Simulation summary

## CsPrS2 [R-3m], Ho substitutional on Pr
r²SCAN+rVV10 with HSE06 band edges results
ZPL position for electron capture by a center of charge +1: 2.78 eV
Franck–Condon shift for electron capture at charge +1: 0.62 eV
mean phonon energy of the q → q − 1 electron-capture transition with q = +1: 23 meV
lower-bound estimate of the Huang–Rhys parameter S for electron trapping in charge state +1: 26.9
classical nonradiative multiphonon (NMP) barrier for electron capture in charge state +1: 1.88 eV
emission maximum assuming radiative electron capture by a center of charge +1: 2.16 eV

## zinc-blende ZnSe [F-43m], Hf substitutional on Zn
HSE06 results
remark: further charges may be stable
zero-phonon line (ZPL) for hole capture at q = +1: 1.75 eV
lattice relaxation energy for hole capture by the +1 charge state: 0.32 eV
⟨ħω⟩ (h⁺ capture, initial q = +1): 25 meV
lower-bound Huang-Rhys factor for capture of a hole by the defect with charge +1: 12.9
classical barrier ΔEb for non-radiative hole capture in the +1 charge state: 1.57 eV
luminescence peak if a centre of charge +1 captures a hole radiatively: 1.43 eV

## Na5Pr4Si4O16F [I-4], missing Na atom, site 2a at 0 0 0
r²SCAN with HSE06 band edges results
remark: further charges may be stable
ZPL position for electron capture by a center of charge 0: 4.95 eV
Franck–Condon shift for electron capture at charge 0: 1.36 eV
mean phonon energy of the q → q − 1 electron-capture transition with q = 0: 62 meV
lower-bound estimate of the Huang–Rhys parameter S for electron trapping in charge state 0: 21.8
classical nonradiative multiphonon (NMP) barrier for electron capture in charge state 0: 2.38 eV
emission maximum assuming radiative electron capture by a center of charge 0: 3.60 eV

## monoclinic HfO2, N substitutional on O, site 4e at 0.43 0.17 0.66
HSE06 results
ZPL position for electron capture by a center of charge 0: 3.59 eV
Franck–Condon shift for electron capture at charge 0: 1.32 eV
mean phonon energy of the q → q − 1 electron-capture transition with q = 0: 50 meV
lower-bound estimate of the Huang–Rhys parameter S for electron trapping in charge state 0: 26.4
classical nonradiative multiphonon (NMP) barrier for electron capture in charge state 0: 0.97 eV
emission maximum assuming radiative electron capture by a center of charge 0: 2.26 eV